- amorphous Si3N4 with 4.3 NH2 and 4.3 NH per nm², reaction N-H* + HfCp(OMe)3 → N-Hf(OMe)3* + CpH (HfCp(OMe)3 = (cyclopentadienyl)trimethoxohafnium), 1.16 nm² cell, gas at 10 Pa: transition-state theory on rev-vdW-DF2//r2SCAN+rVV10 (remark: this method missed its lab check on sticking probabilities; its edge-sharing tetrahedra may be unusually reactive; one patch of a glass that a learned potential made; the slab has a lower form; with estimated vibrations) base-10 logarithm of the unimolecular rate constant from the adsorbed state in s⁻¹ at 250 °C 3.3
- silanol-terminated SiO2 (α-cristobalite, (101) face) with 4.9 single ≡Si–OH sites per nm², Cl atom (in Cl2H2MoNO; bonded to Mo; accepting an H bond from O; one of 2 alike) of the adsorbed product of the step O-MoOCl3* + NH3 → O-MoOCl2(NH2)* + HCl (earlier: MoOCl4 binds at O-H and loses Cl as HCl), coverage 0.61 per nm²: r2SCAN+rVV10 (remark: the product may have lower forms) bond distance R(Cl–Mo) 2.40 Å, H-bond distance as acceptor, measured to the H on the donor O 2.37 Å, height above the topmost non-hydrogen atom of the adsorbate-free surface 2.8 Å
- tungsten (W) in Im-3m, cubic, under a constant hydrostatic pressure of 8 GPa: PBEsol a-axis length 3.129 Å; vs measured: W (bcc, Im-3m) at ambient pressure: a = 3.17 Å (298 K)
- polar orthorhombic (Pca21) ZrO2 with Gd on 12.5% of the cation sites and Ta on 12.5% of the cation sites, stress-free, one quasi-random Zr24Gd4Ta4O64 cell, single domain, axis 1 the long one and 3 along the polarization as counted from fluorite: PBEsol (remark: not checked against measurements) effective thin-film piezoelectric constant d33,f, clamped in plane, along c -5.62 pm/V
- hydroxylated monoclinic HfO2(001), with 7.6 bridging OH per nm², reaction O-H* + Si2Cl6 → O-Si(SiCl3)Cl2* + HCl (first ligand exchange; SiCl3 = trichlorosilyl), 1.06 nm² cell: r2SCAN+rVV10 (remark: this method missed its lab check on barriers; a higher saddle may lie on the way; a lower path may exist) energy barrier measured from the adsorbed state 1.89 eV, energy of the transition state above the separated reactants -0.30 eV, reverse barrier relative to an intermediate state 1.75 eV, E_a,overall incl. desorption (largest energy increase from any state to a later one) 1.89 eV
- amorphous indium gallium zinc oxide with an atomic ratio of In:Ga:Zn = 4:2:3, O atom (bonded to 3 In; 3.96 Å from the defect) at interstitial H (charge -1; as H on metal; nearest metals In at 1.8 Å, In at 2.2 Å, Zn at 2.4 Å, In at 2.5 Å and In at 3.1 Å): HSE06 on r2SCAN geometries (remark: such values missed their lab check; a learned potential made the glass; usually not the lowest form at this charge) nuclear quadrupole coupling constant C_Q of ¹⁷O 5.45 MHz
- clean Ge(001)-2x1 with its in-plane lattice constant changed by −3.0%, reaction SiH4(g) → SiH3* + H* (dissociative adsorption) at the two atoms of one dimer (bare Ge and bare Ge), 2.41 nm² cell: transition-state theory on HSE06-D3(BJ)//r2SCAN+rVV10 (remark: r2SCAN+rVV10 missed its lab check on barriers) common logarithm of the barrier-crossing frequency per free site, in s⁻¹, from the gas at 1 Torr and 300 °C 0.6, common logarithm of the barrier-crossing frequency per free site, in s⁻¹, from the gas at 1 Torr and 400 °C 1.0, common logarithm of the barrier-crossing frequency per free site, in s⁻¹, from the gas at 1 Torr and 500 °C 1.3, log10[k(300 °C)/s⁻¹], starting from the adsorbed state 6.2, log10[k(400 °C)/s⁻¹], starting from the adsorbed state 7.1, log10[k(500 °C)/s⁻¹], starting from the adsorbed state 7.7
- the reaction MoF6* + H* → MoF5* + HF* on Mo(110) precovered with 5.3 H per nm², 1.12 nm² cell: rev-vdW-DF2 (remark: this method missed its lab check on clean surfaces' barriers; only an estimate, as no saddle converged; further bonds break past the saddle) activation energy relative to the separately adsorbed reactants 0.94 eV
- Ir(111)-(2×2) with 0.25 ML of O in fcc sites, C atom (bonded to O and Mo, and to O of the surface) of intact adsorbed Mo(CO)6, coverage 0.98 per nm²: r2SCAN on r2SCAN+rVV10 geometries (remark: partly dissociated, with a bond stretched by over 18%; at best metastable, as a reacted form is lower; a bond of the surface opens) ground-state QTAIM charge of C 1.58 e, Bader charge of C with the core hole (hole charge included) 0.57 e, adsorbate Bader electron gain in the core-hole state (overstates charge transfer) 1.41
- SrTiO3/SrZrO3 superlattice (perovskite structure, (111) orientation), 1 and 3 cation planes in turn, stress-free, space group P21/c, pseudocubic axes a ≤ b ≤ c: PBEsol on r2SCAN+rVV10 geometries (remark: not checked against measurements) avg. Sr Born effective charge (BEC, aa component) 2.47 e, ⟨Z*_bb⟩ of Sr 2.52 e, average c-axis Born charge of strontium 2.52 e, avg. Ti Born effective charge (BEC, aa component) 6.49 e, ⟨Z*_bb⟩ of Ti 6.33 e, average c-axis Born charge of titanium 6.33 e
- an adlayer of SiH3 on Si-terminated hexagonal MoSi2(10-11), 1.07 nm² cell: optB88-vdW//rev-vdW-DF2 (remark: not checked against measurements; the surface itself rearranges; at best metastable in rev-vdW-DF2) mean reaction energy per adsorbate for forming the adlayer from SiH4(g) and H2(g), at 7.5 nm⁻² -0.26 eV, mean reaction energy per adsorbate for forming the adlayer from SiH4(g) and H2(g), at 8.4 nm⁻² -0.21 eV
- aqueous conversion of [LaF4(H2O)3]⁻ (capped octahedral, singlet) to [LaF4(H2O)3]⁻ (pentagonal bipyramidal, singlet): ωB97M-V/SMD//B3LYP-D4 with 12 explicit outer waters and a learned potential's vibrations (remark: not checked against measurements; unsure by about 10 kJ/mol) standard free energy change ΔG° at 25 °C 16.0 kJ mol⁻¹
- threefold-coordinated Ge atom with one dangling bond and three Ge neighbours, near the interface between HfO2 and Ge(001), 0.4 Å into the Ge from interface 1, the upper (001) face of Ge against HfO2, Fermi level at the VBM of Ge, against H2 molecules: r2SCAN (remark: one site in one model; not checked against measurements) ΔE_f (q = 0) from the H-terminated site 0.49 eV, ΔE_f (q = -1) from the H-terminated site 0.41 eV
- θ-CuGa2 in P4/mmm, tetragonal: r2SCAN + Boltzmann transport (remark: this method missed its lab check) electron mean free path in the a direction at 295 K, as the ρλ product over the electron-phonon resistivity 14.0 nm, EMFP at 295 K, ∥ c (ρλ product / phonon-limited resistivity) 14.1 nm, current-weighted average electronic mean free path in the a direction at 295 K 14.6 nm, electron mean free path along [001], weighted by contribution to the current, at 295 K 14.3 nm
- amorphous indium gallium zinc oxide with an atomic ratio of In:Ga:Zn = 2:2:1, Zn atom (bonded to 4 O; 2.82 Å from the defect) at interstitial H (charge -1; as H on metal; nearest metals Ga at 1.6 Å, In at 2.7 Å, Zn at 2.8 Å, In at 3.1 Å and Ga at 3.5 Å): LAK on r2SCAN geometries (remark: such values missed their lab check; a learned potential made the glass; usually not the lowest form at this charge; includes a lasting rearrangement of the glass) ⁶⁷Zn NQCC (C_Q) 16.6 MHz
- gas-phase DEA reaction SiH2(OH)2 + e⁻ → SiH(OH)2⁻ + H: B2GP-PLYP-D3(BJ)//ωB97X-D3(BJ) (remark: not checked against measurements) reaction threshold energy from thermochemistry at 0 K 2.93 eV
- intermetallic Al2NiSc in Cmcm, orthorhombic, averaged over orientations, single crystal with fully diffuse surfaces: PBEsol + a Boltzmann size-effect model (remark: not checked against measurements; its bulk resistivity comes from a calculation that missed its lab check) square-wire resistivity at 295 K and 5 nm linewidth 57.3 μΩ cm, square-wire resistivity at 295 K and 10 nm linewidth 38.6 μΩ cm, square-wire resistivity at 295 K and 20 nm linewidth 29.2 μΩ cm, square-wire resistivity at 295 K and 50 nm linewidth 23.8 μΩ cm
- otherwise H-terminated Si(110), band of the Si-H stretch of SiH bonded to Ge and two Si (one mode per cell) at the reacting site after the step SiH2Cl2(g) → SiHCl2* + H* (at two bonded surface atoms (bare Ge and bare Ge)), 1.3 nm² cell: rev-vdW-DF2 (remark: the product may have lower forms) mean bond length ⟨r⟩ of the stretching bonds 1.505 Å
- a 2-atom Mn cluster on monolayer h-BN, unreacted with the surface: rev-vdW-DF2 (remark: the same calculation in r2SCAN+rVV10 missed its lab check) energy of the heaped or upright form less the flat-lying form -0.03 eV
- aqueous-phase hydrolysis of the Ge-Si linkage by H3O⁺ in the GeH2(SiH3)-SiH3 cluster representing SiGe, 3 further explicit waters, etchant at 1 mol/L, direct path with no adduct: ωB97M-V/C-PCM//B3LYP-D4 (remark: this method missed its lab check; ωB97M-V's barriers for Ge and SiGe are far above those from measured etch rates) activation free energy at 25 °C (largest rise from the reactants or any earlier minimum) 207.7 kJ mol⁻¹, log10 of the pseudo-first-order Eyring rate constant per bond in s⁻¹ at 25 °C and 1 mol/L etchant -23.6
- Ni_6/ML-MoSe2 (ML = monolayer), lowest form found, unreacted with the surface: HSE06+D3(BJ)//r2SCAN+rVV10 (remark: the same calculation in r2SCAN+rVV10 missed its lab check; rests on an intact structure that is metastable against reacting with the surface) energy required to break up into separate 4- and 2-atom clusters on the surface 1.45 eV
- formation of CH3O* and H* from CH3OH* on the Ru(0001) slab with EtCp preadsorbed at a surface density of 1.9 nm⁻², 1.59 nm² cell: RPBE//rev-vdW-DF2 (remark: it binds differently on the clean surface; the clean surface's cell may differ in width) transition-state destabilization relative to the clean surface, both energies referenced to the gas (positive = less stable) 0.41 eV
- non-crystalline InGaZnO4 formed by cooling at 3 kelvin per picosecond, Ga atom (bonded to 4 O; 2.96 Å from the defect) at interstitial H (charge -1; as H on metal; nearest metals Zn at 1.5 Å, Ga at 2.5 Å, Ga at 2.7 Å, In at 2.9 Å and Ga at 3.0 Å): r2SCAN (remark: not checked against measurements; a learned potential made the glass; usually not the lowest form at this charge; includes a lasting rearrangement of the glass; without the cell's charged background, about 0.2 eV higher per unit of positive charge; with the core hole its sign may differ) Ga 1s BE shift (initial state only) vs. mean Ga BE of the defect-free film 0.14 eV, initial-state Ga 1s core-level shift (CLS) from the same atom's binding energy in the pristine structure 0.18 eV
- a free-standing (111) film of 5 cation layers cut from monoclinic (P21/c) ZrO2, 2×1 cell, bare: r2SCAN+rVV10 (remark: not checked against measurements) mean bond length in cation plane 1 from each surface, averaged over both sides 2.115 Å, mean bond length in cation plane 2 from each surface, averaged over both sides 2.139 Å, mean bond length in cation plane 3 from each surface, averaged over both sides 2.140 Å
- bare Cu(100), ordered monolayer of the phosphonic acid C12H27O3P (R-PO(OH)2 → RPO3H* + ½ H2, R = dodecyl), 4.51 molecules per nm², 2 per cell: r2SCAN+rVV10 on rev-vdW-DF2 geometries (remark: this kind of calculation missed its lab check; such changes were mostly too negative) ΔWF upon coating -0.85 eV
- an isolated pair of neutral Sb and Ta atoms, lowest electronic state found, spin-unrestricted: scalar-relativistic r2SCAN (remark: spin-contaminated, so the true ground state's may differ) number of unpaired electrons (n_α − n_β) at r = 0.5 Å 0.00, number of unpaired electrons (n_α − n_β) at r = 1.4 Å 2, number of unpaired electrons (n_α − n_β) at r = 1.5 Å 2, number of unpaired electrons (n_α − n_β) at r = 1.6 Å 2
- ZrCl4 adsorbed on the hydroxylated anatase TiO2 (001) surface (4.7 terminal OH nm⁻²), coverage 0.78 per nm², intact: RPBE-D3//r2SCAN+rVV10 (remark: not checked against measurements; the real surface's reconstruction is left out) binding energy to the surface (negative if bound) -0.59 eV
- two-atom system of uncharged Co and Sr in free space, lowest electronic state found, relative to the separate atoms: scalar-relativistic PBE0 (remark: not checked against measurements) pair potential V(r) at r = 2 Å 0.606 eV, pair potential V(r) at r = 2.2 Å 0.227 eV
- Ru_Pd in free-standing monolayer penta-PdSe2: HSE06 (remark: a hybrid suits the metal reservoir poorly; not checked against measurements) formation energy when neutral (from hcp Ru and fcc Pd) 1.49 eV
- CH3N(CH3)CH2CHN(CH3)CH3* + O* -> CH3N(CH3)CHCHN(CH3)CH3* + OH* on Co (0001): optB88-vdW//rev-vdW-DF2 (remark: not checked against measurements) ΔE_rxn (species adsorbed separately) 0.11 eV
- TiAlN2 in I41/amd, Cu migration by the vacancy mechanism, an ordered alloy, on N's site, paired with a vacancy of N: optB86b-vdW on r2SCAN geometries (remark: not checked against measurements) solute–vacancy binding energy (positive = attractive) 0.78 eV
- HCl adsorbed on bare Ag(111), coverage 0.87 per nm², intact: r2SCAN+rVV10 deformation energy of the substrate 0.00 eV, distortion energy of the adsorbate, E_dist,ads 0.01 eV, interaction energy of the deformed adsorbate and surface -0.25 eV, nonlocal correlation contribution to the adsorption energy (dispersion) -0.14 eV, ZPE change on adsorption 0.01 eV, highest adsorbate harmonic frequency 2694 cm^-1